We ran HSE06 on r²SCAN+rVV10 geometries on Ca,Ta co-doped antipolar orthorhombic Pbca Hf0.5Zr0.5O2 with 3.12% Ca and 6.25% Ta on the cation sites (fully relaxed, single Zr15Hf14Ta2CaO64 SQS) (remark: not checked against measurements) and found that its energy relative to the polar orthorhombic Pca2_1 phase is -11.1 meV per formula unit.
When an O atom (neighbours Ga at 1.93 Å (which has 5 O), Zn at 2.00 Å (4 O), In at 2.10 Å (5 O)) in a-In–Ga–Zn–O with cation ratio In:Ga:Zn = 2:1:2 (defect-free, melt-quenched sample 7, broadened by 1 eV, energy scale aligned to the experimental peak of ZnO) is calculated with LAK with a full core hole on r²SCAN geometries (remark: not checked against measurements; a learned potential made the glass), the O K-edge absorption cross section at the 1st of 3 peaks is 0.89 Mb, the σ_abs at O K-edge peak 2 of 3 is 0.75 Mb and the O K-edge absorption cross section at the 3rd of 3 peaks is 0.54 Mb.
When the reaction CH3CH(CH3)OH* → CH3CH(CH3)O* + H* on Ir(111) precovered with 1.9 (MeCp) per nm² (1.61 nm² cell) is calculated with harmonic transition-state theory on r²SCAN+rVV10//rev-vdW-DF2 (remark: the same calculation in rev-vdW-DF2 missed its lab check on clean surfaces' barriers; any barrier to entering the layer is left out; may be too fast, as any rise to the separated fragments isn't counted), the base-10 logarithm of the reaction probability per incident gas molecule at 300 °C, if not blocked by the layer is -1.7.
We ran RPBE at r²SCAN's lattice on Si on Al's site in wurtzite AlN in P63mc (charge -1, Cs symmetry) and found that its average distance between the defect Si atom and 3 neighboring N atoms is 1.826 Å.
We ran r²SCAN+rVV10 on the reaction Si-H* + WF6 → Si-WF5* + HF (ligand exchange on a hydrogen-ended surface) on H-terminated 4H-SiC(0001) with one H per surface Si (slab area 0.98 nm² per cell) (remark: on the hexagonally stacked one of this polytype's two terraces) and found that its calculated thin-slab band gap including surface states before the reaction is 2.84 eV, its calculated band gap Eg of the thin slab with surface states at the transition-state geometry is 1.66 eV and its calculated final-state band gap Eg of the thin slab (with surface states, without any gas-phase product) is 1.40 eV.
When the P(i) defect in HfO2 in No. 29 is calculated with DFT-HSE06 (remark: a lower state may be missing; the guest may have taken a host atom's site; this method missed its lab check), the q_min (lowest stable charge state) is -3 e.
When 3C-SiC:Ti (F-43m, [Ti] = 1.5×10²¹ cm⁻³, 3.12% of C sites) (regular array of uncharged dopant atoms, r2SCAN-optimized cell of the undoped host, site point group 3m, spin-orbit effects omitted) is calculated with TASK on r²SCAN geometries (remark: not checked against measurements), the change in energy with doping of the lowest level arising from valence band edge splitting is -0.254 eV, the share of the valence-band-edge spectral weight in the lowest split level is 76 %, the doping-induced shift of the second-lowest sublevel of the split valence band edge is 1.048 eV and the spectral weight in the next-to-lowest level arising from valence band edge splitting is 13 %.
When the Ti(Mg)-Sc(Mg) complex in MgO (0 charge state, S = 3/2, near-C2v symmetry) is calculated with DFT-HSE06, the total net spin on magnesium atoms is 0.13 electrons, the total net spin on oxygen atoms is 0.45 electrons, the total net spin on scandium atoms is 0.47 electrons and the total net spin on titanium atoms is 1.96 electrons.